Relaxed structures from a DFT study of these cases:
- Ti (P63/mmc)
- pseudomorphic Ti on bare cubic TaN(100)

They can include metastable forms and reference structures, such as a clean host or a free molecule. Learned potentials proposed many of the starting structures, and made any amorphous part.

Whole layers (N3Ta3Ti, net moment 0.4 μB), relaxed in r2SCAN+rVV10 with the first 2 atoms held:
7
Lattice="3.1022 0 0 0 3.1022 0 0 0 26.5" pbc="T T F"
Ta 0 0 2
N 1.551 1.551 2
Ta 1.903 1.903 4.086
N 0.364 0.364 4.313
N 1.89 1.89 6.317
Ta 0.31 0.31 6.594
Ti 1.947 1.947 8.431

Whole layers (N3Ta3Ti, net moment 0.4 μB), relaxed in r2SCAN+rVV10 with the first 2 atoms held:
7
Lattice="3.1022 0 0 0 3.1022 0 0 0 26.5" pbc="T T F"
Ta 0 0 2
N 1.551 1.551 2
Ta 1.199 1.199 4.086
N 2.738 2.738 4.313
N 1.213 1.213 6.317
Ta 2.792 2.792 6.594
Ti 1.155 1.155 8.431

Whole layers (N3Ta3Ti, net moment 1.3 μB), relaxed in r2SCAN+rVV10 with the first 2 atoms held:
7
Lattice="3.1022 0 0 0 3.1022 0 0 0 26.5" pbc="T T F"
Ta 0 0 2
N 1.551 1.551 2
N 0 0 4.026
Ta 1.551 1.552 4.296
Ta 3.102 0.001 6.414
N 1.55 1.552 7.234
Ti 3.101 1.552 8.647

Whole layers (N3Ta3Ti, net moment 0.4 μB), relaxed in r2SCAN+rVV10 with the first 2 atoms held:
7
Lattice="3.1022 0 0 0 3.1022 0 0 0 26.5" pbc="T T F"
Ta 0 0 2
N 1.551 1.551 2
Ta 1.199 1.903 4.086
N 2.738 0.363 4.313
N 1.212 1.889 6.317
Ta 2.791 0.31 6.593
Ti 1.155 1.946 8.43

Whole layers (N3Ta3Ti, net moment 0.9 μB), relaxed in r2SCAN+rVV10 with the first 2 atoms held:
7
Lattice="3.1022 0 0 0 3.1022 0 0 0 26.5" pbc="T T F"
Ta 0 0 2
N 1.551 1.551 2
Ta 1.552 1.552 4.121
N 0.001 0.001 4.23
N 1.552 1.552 6.318
Ta 0.001 0.001 6.564
Ti 1.552 1.552 8.406

Whole layers (N3Ta3Ti, net moment 0.5 μB), relaxed in PBEsol with the first 2 atoms held:
7
Lattice="3.1022 0 0 0 3.1022 0 0 0 26.5" pbc="T T F"
Ta 0 0 2
N 1.551 1.551 2
Ta 1.551 1.551 4.128
N 0 0 4.193
N 1.55 1.55 6.313
Ta 3.101 3.101 6.478
Ti 1.551 1.551 8.344

Whole layers (N3Ta3Ti, net moment 0.4 μB), relaxed in rev-vdW-DF2 with the first 2 atoms held:
7
Lattice="3.1022 0 0 0 3.1022 0 0 0 26.5" pbc="T T F"
Ta 0 0 2
N 1.551 1.551 2
Ta 1.554 1.554 4.142
N 0.003 0.003 4.235
N 1.552 1.552 6.351
Ta 0 0 6.565
Ti 1.555 1.555 8.432

Whole layers (N3Ta3Ti, net moment 0.4 μB), relaxed in RPBE with the first 2 atoms held:
7
Lattice="3.1022 0 0 0 3.1022 0 0 0 26.5" pbc="T T F"
Ta 0 0 2
N 1.551 1.551 2
Ta 1.552 1.552 4.155
N 0.001 0.001 4.279
N 1.552 1.552 6.409
Ta 0.001 0.001 6.655
Ti 1.552 1.552 8.544

Whole layers (N3Ta3Ti, net moment 0.4 μB), relaxed in RPBE with the first 2 atoms held:
7
Lattice="3.1022 0 0 0 3.1022 0 0 0 26.5" pbc="T T F"
Ta 0 0 2
N 1.551 1.551 2
Ta 1.935 1.935 4.255
N 0.396 0.396 4.77
N 1.94 1.94 6.666
Ta 0.382 0.382 6.971
Ti 1.949 1.949 8.89

Whole layers (N3Ta3Ti2), relaxed in r2SCAN+rVV10 with the first 2 atoms held:
8
Lattice="3.1022 0 0 0 3.1022 0 0 0 26.5" pbc="T T F"
Ta 0 0 2
N 1.551 1.551 2
Ta 1.551 1.551 4.126
N 0 0 4.233
N 1.551 1.551 6.304
Ta 3.102 3.102 6.612
Ti 1.551 1.551 8.458
Ti 3.102 3.102 10.039

Whole layers (N3Ta3Ti2), relaxed in r2SCAN+rVV10 with the first 2 atoms held:
8
Lattice="3.1022 0 0 0 3.1022 0 0 0 26.5" pbc="T T F"
Ta 0 0 2
N 1.551 1.551 2
Ta 1.937 1.937 4.102
N 0.399 0.399 4.386
N 1.926 1.926 6.329
Ta 0.36 0.36 6.67
Ti 1.931 1.931 8.538
Ti 0.381 0.381 10.135

Whole layers (N3Ta3Ti2), relaxed in PBEsol with the first 2 atoms held:
8
Lattice="3.1022 0 0 0 3.1022 0 0 0 26.5" pbc="T T F"
Ta 0 0 2
N 1.551 1.551 2
Ta 1.553 1.553 4.14
N 0.003 0.003 4.182
N 1.557 1.557 6.296
Ta 0.006 0.006 6.496
Ti 1.559 1.559 8.382
Ti 0.007 0.007 9.933

Whole layers (N3Ta3Ti2), relaxed in rev-vdW-DF2 with the first 2 atoms held:
8
Lattice="3.1022 0 0 0 3.1022 0 0 0 26.5" pbc="T T F"
Ta 0 0 2
N 1.551 1.551 2
Ta 1.55 1.55 4.151
N 3.101 3.101 4.228
N 1.55 1.55 6.334
Ta 3.101 3.101 6.591
Ti 1.549 1.549 8.469
Ti 3.1 3.1 10.049

Whole layers (N3Ta3Ti2), relaxed in RPBE with the first 2 atoms held:
8
Lattice="3.1022 0 0 0 3.1022 0 0 0 26.5" pbc="T T F"
Ta 0 0 2
N 1.551 1.551 2
Ta 1.55 1.55 4.16
N 3.101 3.101 4.278
N 1.55 1.55 6.392
Ta 3.101 3.101 6.695
Ti 1.55 1.55 8.604
Ti 3.101 3.101 10.261

Whole layers (N3Ta3Ti2), relaxed in RPBE with the first 2 atoms held:
8
Lattice="3.1022 0 0 0 3.1022 0 0 0 26.5" pbc="T T F"
Ta 0 0 2
N 1.551 1.551 2
Ta 1.943 1.943 4.27
N 0.407 0.407 4.767
N 1.95 1.95 6.633
Ta 0.39 0.39 6.973
Ti 1.953 1.953 8.935
Ti 0.403 0.403 10.611

Whole layers (N3Ta3Ti3, net moment 2.1 μB), relaxed in r2SCAN+rVV10 with the first 2 atoms held:
9
Lattice="3.1022 0 0 0 3.1022 0 0 0 26.5" pbc="T T F"
Ta 0 0 2
N 1.551 1.551 2
Ta 1.924 1.924 4.098
N 0.386 0.386 4.361
N 1.918 1.918 6.321
Ta 0.352 0.352 6.656
Ti 1.925 1.925 8.508
Ti 0.382 0.382 10.242
Ti 1.933 1.933 11.9

Whole layers (N3Ta3Ti3), relaxed in PBEsol with the first 2 atoms held:
9
Lattice="3.1022 0 0 0 3.1022 0 0 0 26.5" pbc="T T F"
Ta 0 0 2
N 1.551 1.551 2
Ta 1.552 1.552 4.149
N 0.001 0.001 4.169
N 1.554 1.554 6.313
Ta 0.003 0.003 6.463
Ti 1.554 1.554 8.386
Ti 0.003 0.003 10.04
Ti 1.555 1.555 11.635

Whole layers (N3Ta3Ti3), relaxed in rev-vdW-DF2 with the first 2 atoms held:
9
Lattice="3.1022 0 0 0 3.1022 0 0 0 26.5" pbc="T T F"
Ta 0 0 2
N 1.551 1.551 2
N 0.002 0.002 4.219
Ta 1.553 1.553 4.157
N 1.552 1.552 6.347
Ta 0.001 0.001 6.564
Ti 1.552 1.552 8.47
Ti 0.001 0.001 10.158
Ti 1.552 1.552 11.783

Whole layers (N3Ta3Ti3, net moment 1.1 μB), relaxed in RPBE with the first 2 atoms held:
9
Lattice="3.1022 0 0 0 3.1022 0 0 0 26.5" pbc="T T F"
Ta 0 0 2
N 1.551 1.551 2
Ta 1.554 1.554 4.164
N 0.003 0.003 4.274
N 1.555 1.555 6.403
Ta 0.004 0.004 6.673
Ti 1.555 1.555 8.599
Ti 0.004 0.004 10.407
Ti 1.555 1.555 12.139

Whole layers (N3Ta3Ti3, net moment 1 μB), relaxed in RPBE with the first 2 atoms held:
9
Lattice="3.1022 0 0 0 3.1022 0 0 0 26.5" pbc="T T F"
Ta 0 0 2
N 1.551 1.551 2
Ta 1.94 1.94 4.261
N 0.404 0.404 4.754
N 1.947 1.947 6.627
Ta 0.388 0.388 6.962
Ti 1.951 1.951 8.923
Ti 0.401 0.401 10.748
Ti 1.953 1.953 12.483
